- YbIrIn5 [P4/mmm], (001) surface, ending in half a plane of Ir over 2 In: r2SCAN meta-GGA surface formation energy 1.11 J/m2
- LiAsO3 [C2/c], (110) surface, O (out of AsO2) termination above AsO (out of AsO2) and O: r2SCAN meta-GGA surface formation energy 0.56 J/m2
- BaMoF6 [P-1], (1-10) surface, F termination above F and F: r²SCAN+U surface formation energy 0.26 J/m2
- Co2VSn [Fm-3m], (110) surface, ending in Co2VSn over Co2VSn: r2SCAN meta-GGA surface formation energy 1.85 J/m2
- Na(H3PO4)(HSO4) [P21], (101) surface, Na termination above H: r²SCAN+rVV10 surface formation energy 0.31 J/m2
- MgNb2O4 [Pbcm], (110) surface, 2 Nb termination above 3 O: r2SCAN meta-GGA surface formation energy 1.81 J/m2
- PrAgPb [P63mc], (10-10) surface, ending in half a plane of Pr over AgPb: r2SCAN meta-GGA surface formation energy 1.18 J/m2
- Fe3Co4Si [I4/mmm], (114) surface, ending in Fe3Co4Si over Fe3Co4Si: r2SCAN meta-GGA surface formation energy 2.51 J/m2
- Sr3Zn4Ge4 [Immm], (010) surface, Sr3Zn4Ge4 termination above Sr3Zn4Ge4: r2SCAN meta-GGA surface formation energy 0.94 J/m2
- BeGeAs2 [I-42d], (110) surface, As termination above BeGe: r2SCAN meta-GGA surface formation energy 0.93 J/m2
- La3GaOS5 [Pnma], (001) surface, ending in S over GaS: r2SCAN meta-GGA surface formation energy 0.48 J/m2
- BaGdAuSe3 [Cmcm], (011) surface, Au termination above Se: r²SCAN+rVV10 surface formation energy 0.61 J/m2